First-principles data

C13H13N5O6 [P-1]; r2SCAN+rVV10; minimum hydrogen–nitrogen bond distance d_min 1.02 Å; minimum carbon–hydrogen bond distance d_min 1.08 Å; minimum carbon–oxygen bond distance d_min 1.23 Å; minimum oxygen–nitrogen bond distance d_min 1.23 Å; minimum carbon–nitrogen bond distance d_min 1.34 Å; C–C nearest-neighbor distance 1.38 Å
2,5-dithiobiurea (C2H6N4S2) [C2/c]; r2SCAN+rVV10; avg. Bader vol. (C) 7.1 Å^3; avg. Bader vol. (H) 3.1 Å^3; avg. Bader vol. (N) 13.9 Å^3; avg. Bader vol. (S) 31.1 Å^3
NiRh4Ge2 [R-3m]; r2SCAN meta-GGA; μ_0M_s 0.20 T; spin polarization at E_F -11 %
HfZrMnRu [P4mm]; r2SCAN meta-GGA; avg. Bader vol. (Hf) 14.8 Å^3; avg. Bader vol. (Zr) 14.7 Å^3; avg. Bader vol. (Mn) 18.6 Å^3; avg. Bader vol. (Ru) 21.8 Å^3